r²SCAN predicts that Al<sub>7</sub>GaP<sub>8</sub> (Pm) (under uniaxial strain of -1% in the [010] direction) has a min. optical phonon freq. at Γ (imag. as negative) of 99.18 cm⁻¹, an average high-frequency dielectric constant of 7.612 and a mean long-wavelength refractive index of 2.759.

GGA-PBEsol predicts that Sn<sub>2</sub>Cu<sub>3</sub>Ag<sub>3</sub> (Pmm2) has a density of states within about 0.2 eV of the Fermi energy of 0.256 states/eV per atom.

GGA-PBE gives TiZrPb<sub>2</sub>O<sub>6</sub> (Amm2) a volume per atom of 14.4 Å^3/atom.

GGA-PBE predicts that SiGe (P-3m1) (+2.4% biaxial strain in the (11-20) plane) has a strain along the (11-20) plane normal of -0.897 %.

rVV10 gives SiSI<sub>2</sub> (C2/m) (under uniaxial strain of +1.5% in the [010] direction) a density of states within about 0.2 eV of the Fermi energy of 0.473 states/eV per atom, an E(ε) − E(0) of 1.300 meV/atom and a uniaxial stress (+ tensile, − compressive) of 0.756 GPa.

LDA predicts that BiSbS2 (P3m1) has a volume per atom of 24.8 Å^3/atom.

GGA-PBE gives In3GaTe2Se2 (F222) (+1.5% biaxial strain in the (100) plane) a longest Te bond length in the first coordination shell of 2.841 Å and a strain along the (100) plane normal of -0.614 %.

GGA-PBEsol predicts that B2 AlCo (under uniaxial strain of +3% in the [111] direction) has a volume per atom of 11.5 Å^3/atom.